the reaction TaCp(NH)* + H* → Ta(NH)* + CpH* on N-terminated ε-TaN(10-11) was studied in rev-vdW-DF2 (remark: the saddle has no imaginary mode on a rigid slab; the surface itself rearranges; the saddle is only one stage's, and another may be higher; DFT didn't follow the whole path; the saddle is mainly another motion than the bond's breaking), where its Ta-C bond length in the transition state (breaking bond) equals 3.42 Å, its forming C-H bond distance at the TS equals 1.10 Å, its net charge on the adsorbate at the saddle point (Bader partitioning) equals -0.23 e and its ZPVE correction to the forward barrier height equals 0.07 eV.